formula  method  remark  standard deviation over sites of the energy difference ΔE (hydroxyl adjacent to two trapped electrons minus hydride) at charge -1 [eV]
H interstitial in amorphous Sn-Zn-O (Sn:Zn = 1:1)  r2SCAN  a learned potential made the glass; not checked against measurements; some of its traps are shallow in r2SCAN, and may ionise in a larger cell  0.27
interstitial hydrogen in amorphous indium magnesium zinc oxide (In:Mg:Zn = 3:1:2)  HSE06 (relaxed in HSE06)  a learned potential made the glass; not checked against measurements; some of its traps are shallow in r2SCAN, and may ionise in a larger cell  0.42